r2SCAN run on LaTaNbRu2 in I-4m2, 99Ru Mössbauer spectrum finished: isomer shift against Ru metal (Ru) = 0.40 mm/s, quadrupole coupling (Ru) = -0.75 mm/s, field gradient Vzz (Ru) = -9.71 ×10²¹ V/m², field gradient's asymmetry (Ru) = 0.09
r2SCAN run on Sc3Ru2Pd in P4/mmm, 99Ru Mössbauer spectrum finished: isomer shift against Ru metal (Ru) = -0.11 mm/s, quadrupole coupling (Ru) = 0.18 mm/s, field gradient Vzz (Ru) = 2.27 ×10²¹ V/m², field gradient's asymmetry (Ru) = 0.00